Calculated properties

When YHgTl [P-3m1] is calculated with r2SCAN, the D(EF) is 0.17 per eV per atom.

When BiIn4SnSe8 [R3m] is calculated with r2SCAN+rVV10, the D(EF) is 0.18 per eV per atom.

When ruthenium (Ru) [Fm-3m] is calculated with r2SCAN, the D(EF) is 1.05 per eV per atom.

When TmScIn2Te4 [P2/m] is calculated with r2SCAN+rVV10, the D(EF) is 0.074 per eV per atom.

When VPt5P [P4/mmm] is calculated with r2SCAN, the D(EF) is 0.42 per eV per atom.

We ran r2SCAN on Zr2BiP [P63/mmc] and found that its D(EF) is 0.26 per eV per atom.

We ran r2SCAN on Y2Co5Ge4 [Fmmm] and found that its D(EF) is 0.41 per eV per atom.

We ran r2SCAN on HfNbMoAl [F-43m] and found that its D(EF) is 0.10 per eV per atom.

When Mn7Sb(PO4)12 [P1] is calculated with r2SCAN+U, the D(EF) is 0.30 per eV per atom.

When CeCr6S8 [R-3] is calculated with r2SCAN, the D(EF) is 0.20 per eV per atom.

When BaYAuSi3 [Fmmm] is calculated with r2SCAN, the D(EF) is 0.48 per eV per atom.

We ran r2SCAN on Ba5Pb3 [I4/mcm] and found that its D(EF) is 0.21 per eV per atom.

When Mo3Fe [Cmmm] is calculated with r2SCAN, the D(EF) is 0.56 per eV per atom.

When MgInGa2 [P4/mmm] is calculated with r2SCAN, the D(EF) is 0.35 per eV per atom.

We ran r2SCAN on ordered Li3Mg0.2Cd0.8 [P4/mmm] and found that its D(EF) is 0.33 per eV per atom.

When CaYPdAg [F-43m] is calculated with r2SCAN, the D(EF) is 0.61 per eV per atom.

When Pd5AuP [P4/mmm] is calculated with r2SCAN, the D(EF) is 0.41 per eV per atom.

We ran r2SCAN on Zn7Al [P-6m2] and found that its D(EF) is 0.21 per eV per atom.

We ran r2SCAN+rVV10 on ordered VSe0.5S1.5 [C2/m] and found that its D(EF) is 0.19 per eV per atom.

We ran r2SCAN on CaPt3B [P-6m2] and found that its D(EF) is 0.14 per eV per atom.

When Cr6NiRh5 [Immm] is calculated with r2SCAN, the D(EF) is 1.04 per eV per atom.

When SrCu2GaAl [Imm2] is calculated with r2SCAN, the D(EF) is 0.42 per eV per atom.

When Fe2Pt [C2/m] is calculated with r2SCAN, the D(EF) is 0.61 per eV per atom.

When Ta4ZnGa [P4/mcc] is calculated with r2SCAN, the D(EF) is 0.57 per eV per atom.

We ran r2SCAN on Ca2CuAu3Al4 [P-4m2] and found that its D(EF) is 0.40 per eV per atom.

When Sr2Pt5B4 [C2/m] is calculated with r2SCAN, the D(EF) is 0.22 per eV per atom.

We ran r2SCAN+rVV10 on BaSr3Pd2 [C2/m] and found that its D(EF) is 0.43 per eV per atom.

We ran r2SCAN on Ca5Ga [P4/mmm] and found that its D(EF) is 0.84 per eV per atom.

We ran r2SCAN on SrPt3Sn2 [P6/mmm] and found that its D(EF) is 0.76 per eV per atom.

When Mg2Au6Sn [C2/m] is calculated with r2SCAN, the D(EF) is 0.25 per eV per atom.

When ordered ZnIn0.5Al0.5 [R-3m] is calculated with r2SCAN, the D(EF) is 0.27 per eV per atom.

When Ca5Au10Cd2 [Cmce] is calculated with r2SCAN, the D(EF) is 0.23 per eV per atom.